orthorhombic Sr₂SnAs₂ (strontium tin arsenide) (Immm) | DFT-PBEsol | density of states within about 0.2 eV of the Fermi level: 0.402 states/eV per atom